Calculated properties

At the HSE (32% exact exchange) level, an impurity atom of tin in the Al₁₁Ga₃₆In₁N₄₈ lattice shows an energy over the unstrained binaries of 14 meV per cation. At the DFT (r2SCAN) level, LaRu in Pm-3m shows a magnetic moment of 0.00 μB per atom. At the an optimally tuned hybrid (PBE-based, with a spin-orbit correction) level, SrPtF₆ in No. 148 shows a calculated excess of the least direct gap over the band gap, by the optimally tuned hybrid of 0.06 eV. According to r2SCAN+rVV10, PbBiSbO₆ in No. 149 has a volume of 14.1 Å³ per atom.